DFT results

MS-PBEl run on CdHgC2N4 (R-3m, rhombohedral), superlattice with a 2 + 2 repeat finished: CBM effective mass = 0.82 m_0
rev-vdW-DF2 run on SnPtSSe3 (Cm, monoclinic) finished: CBM effective mass = 0.41 m_0
rev-vdW-DF2 run on SnZnTeSe (P3m1) finished: CBM effective mass = 0.47 m_0
SG4 run on TiGeO4 (P21), 4 + 4 superlattice finished: CBM effective mass = 2.68 m_0